Computed values

| Crystal | Space group | System | Method | Remark | Result |
|---|---|---|---|---|---|
| near-interface H-decorated B_C defect in the polar-face SiO2/4H-SiC stack | - | 3.8 Å into the 4H-SiC from interface 1, the Si face, (0001), of 4H-SiC against SiO2 | HISS | one site in one model; a metastable level in HSE06; the passivant doesn't stay bonded at the defect; the same calculation in HSE06 missed its lab check | transition level above valence band of 4H-SiC (-1/-2) 2.60 eV |
| hydroxylated bixbyite In2O3(111), with 3.4 bridging OH per nm² | - | band of the Hf-O stretch of OH bonded to Hf and In (mixed with the In-O stretch of OH bonded to Hf and In; one mode per cell) at the reacting site after the step O-H* + HfCl4 → O-HfCl3* + HCl, 1.8 nm² cell | r2SCAN+rVV10 | not checked against measurements; the product may have lower forms | infrared intensity (per cell, field normal to the surface) 6.8 km/mol |
| InGaZnO4 | P2/m | Re on Ga's site, Ga and Zn ordered in rows, charge +2, spin 1, about Cs symmetry, nucleus: O with 1 Re at 1.96 Å and 3 In at 2.25 to 2.31 Å, 1.96 Å from the atom with the most spin | r2SCAN on HSE06 geometries | - | quadrupole coupling eQVzz/h of ¹⁷O -2.32 MHz; net spin on the atom (in its Voronoi cell) 0.121 electrons |
| hydroxylated anatase TiO2(001) slab with 4.7 terminally bound OH per nm² of surface | - | surface Ti atom (bonded to 4 O, and to O of the adsorbate; 1.5 Å below the adsorbate-free surface's top heavy atom) beside reacted MeCHO (turned into C2H5O2 (with OH from the slab, on Ti)), coverage 0.78 per nm² | r2SCAN ΔSCF on r2SCAN+rVV10 geometries | the real surface's full reconstruction is left out; other products may be lower; less sure for a transition metal in a compound | core-level Ti 2p3/2 binding-energy shift (relative to the substrate's own line) -0.40 eV; initial-state part of the Ti 2p3/2 shift (relative to the substrate's own line) -0.66 eV; final-state (screening) part of the Ti 2p3/2 shift (relative to the substrate's own line) 0.26 eV |
| monoclinic HfO2 | - | aluminum dopant on a hafnium site neighboring a sulfur dopant on an oxygen site, charge +3, on the O site with 3 Hf at 2.04 to 2.14 Å | r²SCAN | - | Bader charge of O (one atom 2.0 Å from the defect's centre) -1.27 e; Bader charge of O (one atom 2.1 Å from the defect's centre) -1.31 e; Bader charge of O (mean over 2 atoms 2.3 Å from the defect's centre) -1.42 e; Bader charge of O (one atom 2.6 Å from the defect's centre) -1.45 e; Bader charge of O (one atom 2.7 Å from the defect's centre) -1.45 e; Bader charge of Hf (one atom 3.2 Å from the defect's centre) 2.58 e |
| Y–O bond cleavage by HF in the yttrium silicate cluster model Y(OH)2(H2O)-OSi(OH)3 in aqueous solution | - | 3 further explicit waters, etchant at 1 mol/L, a path on which the metal first binds the new group | ωB97M-V/SMD//B3LYP-D4 | this method missed its lab check; the change with temperature is unreliable; the metal has fewer neighbors than in many solids, so may react far more easily than its film; the metal may hold too few waters; ωB97M-V's barriers on metals are below measured ones; forms with a further bridge, which can be much lower, were left out | Gibbs energy barrier at 80 °C (largest rise from the reactants or any minimum reached first) 37.3 kJ/mol; log10 of the Eyring rate per bond in s⁻¹ (80 °C, 1 mol/L of etchant) 7.3 |
| CH3 on Ru(10-15) in the presence of preadsorbed acac (1.8 ligands/nm²) | - | 1.69 nm² cell, acac: acetylacetonate | RPBE//rev-vdW-DF2 | the same calculation in rev-vdW-DF2 missed its lab check on clean surfaces; the clean surface's cell may differ in width | change in adsorption energy from the clean surface (positive if weaker) 0.31 eV |
| Si2N2O | Cmc2_1 | fluorine dopant on an oxygen site, net spin 1 μB at charge 0 and 0 μB at charge -1, in a metastable form at charge -1 | HISS | one charge is never the lowest (negative U); such values missed their lab check | relaxation energy (charge 0, from the geometry of charge -1) 1.50 eV; Huang Rhys factor (charge 0, from the geometry of charge -1) 34; effective phonon energy (charge 0, along the 0/-1 configuration coordinate) 40 meV; relaxation energy (charge -1, from the geometry of charge 0) 1.52 eV; Huang Rhys factor (charge -1, from the geometry of charge 0) 33; effective phonon energy (charge -1, along the 0/-1 configuration coordinate) 41 meV |
| elementary step WOCl4* → WOCl3* + Cl* on the Si termination of tetragonal WSi2(112) at 12.1 nm⁻² O precoverage | - | 1.24 nm² cell | optB88-vdW//rev-vdW-DF2 | the same calculation in rev-vdW-DF2 missed its lab check on clean surfaces' barriers; the surface itself rearranges; it may split as it lands; the barrier may be far too high, as the path may not begin at the reactant's lowest pose; the layer rearranges into a higher form than its reference, and a lower one may exist; may include a further rebuilding of the surface; a lower path, on which other bonds change too, may exist | activation barrier from the adsorbed reactant 1.72 eV |
| bare β-Si3N4(0001) | - | Hf atom (bonded to 3 N and C, and to 3 N of the surface) of intact adsorbed HfCp(NMe2)3, coverage 0.67 per nm² | HSE06 ΔSCF on r2SCAN+rVV10 geometries | not checked against measurements; the surface is metastable, as it has a lower form; partly dissociated, with a bond stretched by over 18%; at best metastable, as a reacted form is lower; less sure, as electrons probably drifted into a level that the hole pulls down; less sure for a transition metal in a compound | core-level Hf 4f7/2 binding-energy shift (relative to Hf bonded to 3 N and 5 C in gaseous HfCp(NMe2)3) 1.87 eV |
| amorphous SiO2 with 4.1 OH per nm² | - | band of the C-C stretch of CH3 bonded to C (mixed with the N-C stretch of CH3 bonded to N; the higher in wavenumber of 2 such; 2 modes per cell) at the reacting site before the step O-H* + (O)2Hf(NEtMe)2* → (O)3Hf(NEtMe)* + HNEtMe (earlier: Hf(NEtMe)4 binds at O-H and loses NEtMe as HNEtMe, then the grafted group loses NEtMe as HNEtMe to another O-H), 1.5 nm² cell | PBEsol | not checked against measurements; one small patch, and a learned potential made the glass; rough, from few k-points | infrared intensity (per cell, summed over both in-plane directions) 2.0 km/mol |
| gaseous NbF4(OiPr)⁻ | - | doublet, anion of: tetrafluoro(isopropoxo)niobium | ωB97X-D3(BJ) | - | zero-point energy 2.884 eV |
| N diffusion along the Σ5 (001) twist grain boundary in fcc Ir | - | - | RPBE | the same calculation in r2SCAN missed its lab check | migration barrier of the interstitial N (along [310]) 1.58 eV; migration barrier of the interstitial N (along [-130]) 1.58 eV |
| amorphous Ga-Zn oxide (Ga:Zn = 2:1) | - | O atom (bonded to 1 Ga and 2 Zn; 2.66 Å from the defect) at an O vacancy (charge +2; the missing O was bonded to 2 Ga and 1 Zn; nearest metals Zn at 1.8 Å, Ga at 2.1 Å, Ga at 2.6 Å, Zn at 3.0 Å and Ga at 3.3 Å) | r²SCAN | not checked against measurements; a learned potential made the glass; without the cell's charged background, about 0.2 eV higher per unit of positive charge; with the core hole its sign may differ | initial-state O 1s binding-energy shift (relative to its element's mean in the defect-free film) -0.20 eV; initial-state O 1s binding-energy shift (relative to the same atom without the defect) 0.04 eV |
| corundum (Al2O3) | - | carbon dopant on an oxygen site neighboring a gallium dopant on an aluminum site, charge +1, spin 1/2, about C1 symmetry, nucleus: C with 1 O at 1.52 Å, 2 Al at 1.94 to 2.04 Å and 1 Ga at 2.01 Å, part of the defect and with the most spin | PBEsol on HSE06 geometries | this charge is never the stable one | isotropic ¹³C hyperfine coupling a 51.9 MHz; axial ¹³C hyperfine coupling b (A∥ = a + 2b) 62.4 MHz; net spin on the atom (in its Voronoi cell) 0.611 electrons |
| gallium zinc oxide (amorphous, 5 Ga per 1 Zn) | - | O atom (bonded to 3 Ga; 3.09 Å from the defect) at interstitial H (charge +1; as a hydroxyl; nearest metals Ga at 2.4 Å, Ga at 2.5 Å, Ga at 2.9 Å, Ga at 3.1 Å and Zn at 3.3 Å) | LAK on r2SCAN geometries | such values missed their lab check; a learned potential made the glass | quadrupole coupling C_Q of ¹⁷O 5.85 MHz |
| ScF3(100) at its fivefold site | - | reaction Sc* + F* + iPrOH(g) → Sc(OiPr)* + HF(g) at a top Sc atom (originally bonded to 5 F), 1.62 nm² cell | HSE06-D3(BJ)//r2SCAN+rVV10 | not checked against measurements; includes a rearrangement of the surface | reaction energy of the ligand's uptake 0.26 eV |
| SiO2 on the (001) surface of Si0.75Ge0.25 constrained in plane to the silicon lattice | - | Si atom (bonded to 4 Si at 2.34 to 2.63 Å; 2.1 Å from the defect's centre; 3.5 Å into the Si0.75Ge0.25 from the interface) at a Ge vacancy (charge 0; 2.1 Å into the Si0.75Ge0.25 from the interface) in a stack | PBEsol ΔSCF on HSE06 geometries | atoms' shifts narrowly missed their lab check; one small model of the interface; the alloy is an ordered stand-in; the frozen core made Si's shifts 12% too large in test molecules | core-level Si 2p binding-energy shift (relative to the same atom without the defect) -0.40 eV; initial-state part of the Si 2p shift (relative to the same atom without the defect) -0.33 eV; final-state (screening) part of the Si 2p shift (relative to the same atom without the defect) -0.07 eV |
| Gd in place of Hf at the 180° domain wall on (110) in polar orthorhombic (Pca21) HfO2 | - | with the tetragonal pattern reversed and the polar layers in register, charge -1, defect at (0, 0, 0) of the non-polar parent's cell, one defect per 73 Å² of wall, wall moving with oxygen crossing the cation plane | r2SCAN on r2SCAN+rVV10 geometries | not checked against measurements; depends on the cell's width | barrier for the same area of wall without the defect 0.283 eV |
| clean NiSi(010) surface (indexed in Pnma with b as the shortest axis) | - | C atom (bonded to 3 H and N; one of 4 alike) of intact adsorbed Zr(NEtMe)4, coverage 0.44 per nm² | r2SCAN on r2SCAN+rVV10 geometries | the thin slab distorts; the surface is metastable, as it has a lower form; partly dissociated, with a bond stretched by over 18% | Bader charge of C (ground state) 0.27 e; Bader charge of C (with the core hole, counting its charge) -0.81 e; adsorbate's gain of Bader electrons with the core hole (which overstates the charge transfer) 0.43; range of the initial-state C 1s shifts over the like atoms (highest less lowest) 0.38 eV |
| alpha-AlF3 | - | rhodium dopant on an aluminum site | DD-RSH-CAM | this charge state isn't settled | distance from the Rh atom to its nearest neighbour, F (charge -4) 2.01 Å; displacement of the Rh atom from the lattice site (charge -4) 0.37 Å |
| combined attack of HF and H3O⁺ on a ScF2(H2O)-NHSc(OH)2(H2O) cluster representing ScN with Sc–N bond rupture in aqueous medium | - | 3 further explicit waters, etchant at 1 mol/L, its parts already together, a path on which the metal first binds the new group | LC-ωPBE-D3(BJ)/SMD//B3LYP-D4 | this method missed its lab check; includes the metal's uptake of water; the metal may hold too few waters; forms with a further bridge, which can be much lower, were left out | Gibbs energy of the reactant complex relative to the separated reactants (25 °C) -156.3 kJ/mol; Gibbs energy of the first transition state relative to the separated reactants (Sc-F forms, 25 °C) -126.8 kJ/mol; Gibbs energy of the intermediate relative to the separated reactants (with the bond whole and a new group other than water on the metal, 25 °C) -179.5 kJ/mol; Gibbs energy of the second transition state relative to the separated reactants (Sc-N breaks and H transfer, 25 °C) -125.2 kJ/mol; Gibbs energy of the product complex relative to the separated reactants (25 °C) -254.6 kJ/mol |
| aqueous cleavage of the Si-C bond of Si(OH)2-CH2 in the ring Si(OH)2CH2(SiH2CH2) (a cluster model of SiC or SiCO) by acid hydrolysis with H3O⁺ | - | 3 further explicit waters, etchant at 1 mol/L, direct path with no adduct | ωB97M-V/C-PCM//B3LYP-D4 | this method missed its lab check; probably too high, as the hydronium must stay beside the bond | Gibbs energy of the reactant complex relative to the separated reactants (25 °C) 32.2 kJ/mol; Gibbs energy of the transition state relative to the separated reactants (Si-O forms, Si-C breaks and H transfer, 25 °C) 111.8 kJ/mol; Gibbs energy of the product complex relative to the separated reactants (25 °C) -127.8 kJ/mol |
| 5-coordinated surface site of FeF3 (01-12) | - | top Fe atom (originally bonded to 5 F) carrying 1 hfac (the surface has 1 F fewer), 1.33 nm² cell | r2SCAN+rVV10 | - | Bader charge of the Fe atom 2.08 e; total Bader charge of the ligands -0.54 e; outward displacement of the Fe atom 0.18 Å; length of the Fe atom's shortest bond to the surface 1.91 Å; number of the Fe atom's remaining bonds to the surface 5 |
| the gas-phase protolysis Hf(CH3O)2(OH)2 + H2O → Hf(CH3O)(OH)3 + CH3OH | - | - | PW6B95-D3(BJ)//ωB97X-D3(BJ) | the same calculation in ωB97M-V missed its lab check on transition metals' reaction enthalpies | reaction enthalpy at 298 K 9.5 kJ/mol |
| RC for gas-phase oxidative addition of H2O at Ir(Me-amd)(CO)2 (→ IrH(Me-amd)(OH)(CO)2) | - | singlet; Me-amd: N,N'-dimethylacetamidinate | PW6B95-D3(BJ)//ωB97X-D3(BJ) | not checked against measurements | enthalpy at 298 K relative to the separated reactants -21.9 kJ/mol |
| pristine Ge(100) in the p(2×2) buckled-dimer reconstruction after an uptake of 0.8 HBr nm⁻² | - | recoil ejection of Br from the surface, kick along the outward normal to the Br atom, which has 1 Br-Ge bond to the surface and is outermost, 1.28 nm² cell at 0 K, one trajectory after a recoil of 3.839 eV | r2SCAN molecular dynamics | - | gain in potential energy (at 18.39 fs) 0.68 eV; gain in potential energy (at 38.19 fs) 1.49 eV; gain in potential energy (at 60.19 fs) 2.11 eV; gain in potential energy (at 90.99 fs) 2.70 eV; gain in potential energy (at 126.19 fs) 2.96 eV |
| gas-phase silylation Ni(tmeda)Cl2 + SiHCl3 → Ni(SiCl3)(tmeda)Cl + HCl | - | tmeda: tetramethylethylenediamine | transition-state theory with Eckart tunneling on ωB97M-V//ωB97X-D3(BJ) (ωB97X-V for some structures) | not checked against measurements | log10 of the reaction probability per collision (100 °C, high-pressure limit) -24.0; log10 of the reaction probability per collision (200 °C, high-pressure limit) -20.2; log10 of the reaction probability per collision (300 °C, high-pressure limit) -17.8; log10 of the reaction probability per collision (400 °C, high-pressure limit) -16.0 |
| clean Cu2O(111) slab | - | O atom (bonded to H and C) of intact adsorbed HCOOH, coverage 0.81 per nm² | HSE06 ΔSCF on r2SCAN+rVV10 geometries | its lab check passed, but had no case like this; another termination may be more stable; the surface is metastable, as it has a lower form; partly dissociated, with a bond stretched by over 18%; includes a rearrangement of the slab; less sure, as electrons probably drifted into a level that the hole pulls down | core-level O 1s binding energy (from the vacuum level of the adsorbate-free surface, calibrated to one measured line) 537.94 eV; core-level O 1s binding-energy shift (relative to the substrate's own line) 2.27 eV |
| indium gallium oxide (amorphous, 1 In per 2 Ga) | - | O atom (bonded to 3 In and 1 Ga; 3.05 Å from the defect) at interstitial H (charge +1; as a hydroxyl; nearest metals In at 2.5 Å, In at 2.5 Å, In at 2.7 Å, Ga at 2.7 Å and Ga at 2.7 Å) | HSE06 on r2SCAN geometries | such values missed their lab check; a learned potential made the glass | quadrupole coupling C_Q of ¹⁷O -2.42 MHz |
| amorphous phase of In-Ga-Zn-O with 3:1:1 cation stoichiometry | - | O atom (bonded to 2 In and 1 Ga; 3.90 Å from the defect) at an O vacancy (charge 0; the missing O was bonded to 2 In and 2 Zn; nearest metals Zn at 1.4 Å, Zn at 1.5 Å, In at 2.4 Å, In at 2.6 Å and Zn at 3.6 Å) | LAK on r2SCAN geometries | such values missed their lab check; a learned potential made the glass | quadrupole coupling C_Q of ¹⁷O 5.66 MHz |
| Ga2O3 in the amorphous state | - | Ga atom (bonded to 5 O; 3.30 Å from the defect) at an O vacancy holding two H (charge 0; as two H on metals; the missing O was bonded to 3 Ga; nearest metals Ga at 1.8 Å, Ga at 1.9 Å, Ga at 2.0 Å, Ga at 2.8 Å and Ga at 3.2 Å) | HSE06 on r2SCAN geometries | such values missed their lab check; a learned potential made the glass | quadrupole coupling C_Q of ⁷¹Ga -12.1 MHz |